Simulation summary

Task: estimate the r2SCAN+rVV10 result for Si$_{2}$H$_{6}$ adsorbed on clean Si(100)-(2×2), primitive cell, buckled dimers (coverage 0.85 × 10¹⁴ cm⁻², molecular state) (remark: at best metastable, as a reacted form is lower in r2SCAN+rVV10).
Answer: ΔE$_{vac}$ on adsorption -0.52 eV

Task: estimate the r2SCAN+rVV10 result for Si2H6 adsorbed on AlN(0001), with NH2 on three in four of the top Al atoms and NH3 on the rest (coverage 1.00 per nm², intact) (remark: the slab has an unscreened polarization field).
Answer: ΔE$_{vac}$ on adsorption 0.14 eV

Task: estimate the r2SCAN+rVV10 result for Si$_{2}$H$_{6}$ adsorbed on clean Ge(100)-(2×2), primitive cell, buckled dimers (coverage 0.78 × 10¹⁴ cm⁻², molecular state) (remark: at best metastable, as a reacted form is lower in r2SCAN+rVV10).
Answer: ΔE$_{vac}$ on adsorption -0.34 eV

Q: What does r2SCAN+rVV10 give for Si$_{2}$H$_{6}$ on the bare (101) surface of anatase TiO$_{2}$ (coverage 0.86 × 10¹⁴ cm⁻², molecular state) (remark: at best metastable, as a reacted form is lower in r2SCAN+rVV10)?
A: The ΔE$_{vac}$ on adsorption is -0.36 eV.

Q: What does r2SCAN+rVV10 give for Si$_{2}$H$_{6}$ on Cl-terminated Si$_{0.5}$Ge$_{0.5}$(100)-(2×1), with one Cl per dimer atom (coverage 0.82 × 10¹⁴ cm⁻², molecular state) (remark: one random arrangement of the alloy; at best metastable, as a reacted form is lower in r2SCAN+rVV10)?
A: The ΔE$_{vac}$ on adsorption is 0.04 eV.

Task: estimate the r2SCAN+rVV10 result for Si2H6 adsorbed on α-cristobalite SiO2(101) with 4.9 single silanols per nm² (coverage 0.61 per nm², intact).
Answer: ΔE$_{vac}$ on adsorption 0.00 eV

Q: What does r2SCAN+rVV10 give for Si$_{2}$H$_{6}$ on monoclinic HfO$_{2}$(001) after fluorination to 7.6 bridging F per square nanometre (coverage 0.95 × 10¹⁴ cm⁻², molecular state) (remark: one of several forms of this termination; the surface is metastable, as it has a lower form)?
A: The ΔE$_{vac}$ on adsorption is -0.31 eV.